Computed values

## the gas-phase ligand exchange Ni(acac)2 + AlI3 → Ni(acac)I + Al(acac)I2, acac: acetylacetonate
ωB97M-V//ωB97X-D3(BJ) results
remark: not checked against measurements; a ground state's spin is unsure
enthalpy change from reactants to products at 298 K: -129.5 kJ mol⁻¹
ΔG of reaction at 100 °C and 1 bar: -130.9 kJ mol⁻¹
ΔG of reaction at 200 °C and 1 bar: -131.3 kJ mol⁻¹
ΔG of reaction at 300 °C and 1 bar: -131.6 kJ mol⁻¹
ΔG of reaction at 400 °C and 1 bar: -132.0 kJ mol⁻¹

## homogeneous gas reaction in which BHCl₂ and SiH₄ swap ligands to yield BH₂Cl and SiH₃Cl
PBE0-D3(BJ)//ωB97X-D3(BJ) results
remark: not checked against measurements
enthalpy change from reactants to products at 298 K: 6.2 kJ mol⁻¹

## gas-phase conversion of W(CH₃)₆ to W(CH₃)₅Cl via protonolysis by HCl with release of CH₄
ωB97M-V//ωB97X-D3(BJ) results
remark: this method missed its lab check on transition metals' reaction enthalpies
enthalpy change from reactants to products at 298 K: -153.0 kJ mol⁻¹
ΔG of reaction at 100 °C and 1 bar: -151.5 kJ mol⁻¹
ΔG of reaction at 200 °C and 1 bar: -150.7 kJ mol⁻¹
ΔG of reaction at 300 °C and 1 bar: -149.6 kJ mol⁻¹
ΔG of reaction at 400 °C and 1 bar: -148.3 kJ mol⁻¹

## the gas-phase oxidative addition Rh(hfac)(CO) + N2H4 → Rh(hfac)(NH2)2(CO), hfac: hexafluoroacetylacetonate
PW6B95-D3(BJ)//ωB97X-D3(BJ) results
remark: the same calculation in ωB97M-V missed its lab check on transition metals' reaction enthalpies
enthalpy change from reactants to products at 298 K: -110.7 kJ mol⁻¹

## gas-phase protolysis MnCp2 + HCOOH → Mn(HCOO)Cp + CpH
r²SCAN-D4//ωB97X-D3(BJ) results
remark: the same calculation in ωB97M-V missed its lab check on transition metals' reaction enthalpies; a ground state's spin is unsure
enthalpy change from reactants to products at 298 K: -33.2 kJ mol⁻¹

## the gas-phase ligand exchange GaF3 + SiCl(CH3)3 → GaClF2 + SiF(CH3)3
r²SCAN-D4//ωB97X-D3(BJ) results
remark: not checked against measurements
enthalpy change from reactants to products at 298 K: -74.5 kJ mol⁻¹

## the gas-phase protolysis Ga(CH3O)(CH3)2 + CH3OH → Ga(CH3O)2(CH3) + CH4
CCSD(T)//ωB97X-D3(BJ) results
enthalpy change from reactants to products at 298 K: -74.0 kJ mol⁻¹

## the gas-phase silylation Ru(CH2CHCH2)2(cod) + SiH4 → Ru(CH2CHCH2)(SiH3)(cod) + CH3CHCH2, cod: 1,5-cyclooctadiene
ωB97M-V//ωB97X-D3(BJ) results
remark: not checked against measurements
enthalpy change from reactants to products at 298 K: 22.3 kJ mol⁻¹
ΔG of reaction at 100 °C and 1 bar: -3.4 kJ mol⁻¹
ΔG of reaction at 200 °C and 1 bar: -9.9 kJ mol⁻¹
ΔG of reaction at 300 °C and 1 bar: -16.5 kJ mol⁻¹
ΔG of reaction at 400 °C and 1 bar: -22.9 kJ mol⁻¹

## gas-phase ligand exchange Sc(N(CH3)2)3 + Zn(C2H5)2 → Sc(N(CH3)2)2(C2H5) + Zn(N(CH3)2)(C2H5)
r²SCAN-D4//ωB97X-D3(BJ) results
remark: not checked against measurements
enthalpy change from reactants to products at 298 K: 71.2 kJ mol⁻¹

## the gas-phase protolysis NiCp2 + CH3SH → Ni(CH3S)Cp + CpH
r²SCAN-D4//ωB97X-D3(BJ) results
remark: the same calculation in ωB97M-V missed its lab check on transition metals' reaction enthalpies
enthalpy change from reactants to products at 298 K: 62.3 kJ mol⁻¹

## the gas-phase silylation CoCl2 + SiHCl3 → Co(SiCl3)Cl + HCl
PBE0-D3(BJ)//ωB97X-D3(BJ) results
remark: not checked against measurements; a ground state's spin is unsure
enthalpy change from reactants to products at 298 K: 123.7 kJ mol⁻¹

## the gas-phase ligand exchange SiHF3 + AlH3 → SiH2F2 + AlH2F
r²SCAN-D4//ωB97X-D3(BJ) results
remark: not checked against measurements
enthalpy change from reactants to products at 298 K: -28.0 kJ mol⁻¹

## gas-phase abstraction MoH2(EtCp)2 + NH2 → MoH(EtCp)2 + NH3
PBE0-D3(BJ)//ωB97X-D3(BJ) results
remark: the same calculation in ωB97M-V missed its lab check on transition metals' reaction enthalpies
enthalpy change from reactants to products at 298 K: -164.1 kJ mol⁻¹

## homogeneous gas reaction in which SiHCl₃ and SiF₄ swap ligands to yield SiCl₃F and SiHF₃
ωB97M-V//ωB97X-D3(BJ) results
remark: not checked against measurements
enthalpy change from reactants to products at 298 K: 2.8 kJ mol⁻¹
ΔG of reaction at 100 °C and 1 bar: -1.5 kJ mol⁻¹
ΔG of reaction at 200 °C and 1 bar: -2.7 kJ mol⁻¹
ΔG of reaction at 300 °C and 1 bar: -3.8 kJ mol⁻¹
ΔG of reaction at 400 °C and 1 bar: -4.9 kJ mol⁻¹

## gas-phase conversion of WF₆ to W(CH₃S)F₅ via protonolysis by CH₃SH with release of HF
CCSD(T)//ωB97X-D3(BJ) results
remark: the same calculation in ωB97M-V missed its lab check on transition metals' reaction enthalpies
enthalpy change from reactants to products at 298 K: 55.6 kJ mol⁻¹

## gas-phase conversion of WOCl₃F to WOCl₄ via protonolysis by HCl with release of HF
PW6B95-D3(BJ)//ωB97X-D3(BJ) results
remark: the same calculation in ωB97M-V missed its lab check on transition metals' reaction enthalpies
enthalpy change from reactants to products at 298 K: 18.5 kJ mol⁻¹